DFT results

Within GGA-PBEsol, CaCl2-type CaBr2 in Pnnm (+2.4% biaxial strain in the (100) plane) is found to have a longest Ca–neighbour distance in the first coordination sphere of 2.899 Å and a strain along the (100) plane normal of -2.873 %. Within r²SCAN, inverse spinel zinc orthostannate in Imma is found to have a mean atomic volume of 11.7 Å³ per atom.